Calculated properties

HSE06@PBE predicts that As2CaZn2(11-20) (space group P-3m1, trigonal) (8.4 Å thin film) has a computed lowest direct bandgap of 1.537 eV.

PBEsol+D3(BJ) gives ordered Ge0.5Si0.5O2(100) (space group Cmmm, orthorhombic) (15.3 Å thin film) an ionisation energy of 7.92 eV.

PBE gives GeMoSi(110) (space group I4mm, tetragonal) (4.6 Å thin film) a workfunction of 4.25 eV.

PBEsol predicts that ε-NTi2(100) (space group P42/mnm, tetragonal) (7.4 Å thin film) has an average distance from each atom to its closest neighbor of 2.026 Å, a film thickness t from the outermost nuclear positions of 6.285 Å and a smallest interatomic separation of 1.964 Å.

r2SCAN gives V substituting for Nb in NbP2 (space group C2/m) (1 in 12) a computed occupied-unoccupied gap of 0.000 eV.

PBEsol predicts that TaNbO5 (space group Cm) has an a-axis lattice constant of 12.94 Å, a cell length b of 3.835 Å, a c-axis lattice parameter of 3.903 Å, a ρ of 6.068 g/cc, an average distance from each atom to its closest neighbor of 1.883 Å and a lattice parameter β (conventional cell) of 90.49 deg.

PET-OMat-S (machine-learned potential) gives ReSTe(001) (space group F-43m, cubic) (5.0 Å thin film) a specific surface energy of 0.57 J/m².

PBEsol predicts that a neutral Al vacancy (6-fold site) in δ-Al3Ni2 (space group P-3m1) (30-atom cell, Al-rich) (remark: doubtful) has a formation enthalpy of 3.21 eV.

PBEsol predicts that AsGa3O12P2 (space group C2, monoclinic) has a bulk modulus of 36 GPa.

PBEsol predicts that a neutral Hg monovacancy in ordered Hg0.5Zn0.5S (space group P3m1, trigonal) (supercell of 36 atoms) has a mean outward displacement of first-shell atoms from the defect site of -0.248 Å and a largest displacement of a host atom of 0.331 Å.

LDA predicts that Ba2Sn(010) (space group Pnma, orthorhombic) (11.4 Å thin film) has an ionisation energy of 1.55 eV.

PBEsol gives MnP-type NiSi(001) (space group Pnma, orthorhombic) (14.0 Å thin film) (remark: doubtful: it includes the strain energy of another functional's geometry) a specific surface energy of 2.17 J/m².

PET-MAD-S 1.6+D3(BJ) (machine-learned potential) gives Hf3S4Si4Zr (space group I4mm, tetragonal) a bulk modulus of 136 GPa.

HSE06 gives the (110) surface of Pb4SSe3 (space group P4/mmm) (9.1 Å film) a computed band gap of 1.26 eV.

vdW-DF-C09 gives C2K2Pt(11-20) (space group P-3m1, trigonal) (7.6 Å thin film) (remark: doubtful: it includes the strain energy of another functional's geometry) a specific surface energy of 0.56 J/m².

HSE06 predicts that LiNaO6Ta2 (space group R3, rhombohedral) has a computed band gap of 6.19 eV.